With HSE06, we obtain for carbon at an interstitial site paired with oxygen at an interstitial site (C_i–O_i) in elemental silicon (Si) (charge +1, spin 1/2, about Cs symmetry, nucleus: Si with 1 C at 1.81 Å and 3 Si at 2.34 to 2.39 Å, 1.81 Å from the atom with the most spin) (remark: sensitive to the k-mesh; rough, as it's sensitive to the k-mesh; the isotropic part lacks core polarization) a ²⁹Si isotropic hyperfine coupling constant of 30.0 MHz and an axial component b of the ²⁹Si hyperfine tensor (A∥ = a + 2b) of -1.43 MHz.